Simulation summary

Q: What does PBEsol give for Zn substituting for As (next to 2 Hf and 4 La) in La4HfAs5 (I4) (1 in 15)?
A: The density of states within about 0.4 eV of the Fermi level is 0.355 states/eV per atom.

Task: estimate the LDA result for Ba3ScO (Pm-3m, No. 221).
Answer: density of states within about 0.4 eV of the Fermi level 1.494 states/eV per atom

Task: estimate the r²SCAN+SOC result for the point defect W_Sc in Sc6Si2C (Fm-3m, No. 225) (1-in-24 replacement).
Answer: density of states within about 0.4 eV of the Fermi level 0.832 states/eV per atom

Task: estimate the HISS result for the neutral point defect P_Rh (4-fold site) in LaRh2P2 (I4/mmm, No. 139) (30 atoms/cell).
Answer: density of states within about 0.4 eV of the Fermi level 0.278 states/eV per atom

Task: estimate the WC result for the point defect Be_Sn in Ta3Sn (Pm-3n, No. 223) (dopant: Be, 25%) (remark: doubtful: the average over energy may be far from the value at the Fermi level itself, and can even change the other way).
Answer: density of states within about 0.4 eV of the Fermi level 1.032 states/eV per atom

Q: What does PBEsol give for Pt2AuCu5 (I4/mmm, No. 139)?
A: The density of states within about 0.4 eV of the Fermi level is 0.438 states/eV per atom.

Q: What does r2SCAN give for the point defect Hf_Zr in ScZr2Al (P4/mmm, No. 123) (dopant: Hf, 25%)?
A: The density of states within about 0.4 eV of the Fermi level is 0.948 states/eV per atom.

Task: estimate the r²SCAN+rVV10 result for Zr4Ir3Co (Pm, No. 6).
Answer: density of states within about 0.4 eV of the Fermi level 0.625 states/eV per atom